{"formula": "InAl2NP2", "sg": "I-4m2, no. 119", "case": "(100) surface plane, 7.5 Å thick layer", "xc": "r²SCAN+SOC", "CBM depth below vacuum [eV]": 3.97}
{"formula": "Sc2TaNbGe2", "sg": "P-4m2", "case": "(001) surface, 14.7 Å film", "xc": "PBEsol", "surface energy [J/m2]": 1.16}
{"formula": "WIr", "case": "(110) thin film, thickness ≈ 8 Å, Pt substituted for the outermost Ir", "xc": "HSE06", "work function φ [eV]": 4.62}
{"formula": "Ce2Pd2In", "sg": "P4/mbm", "case": "Cd substituting for In, 1 in 6", "xc": "PBEsol", "lattice parameter a [Å]": 7.677, "c lattice constant [Å]": 3.766, "average distance from the dopant site to its 14 nearest neighbors [Å]": 3.345, "ΔV/V (per-atom volumes) [%]": -0.003}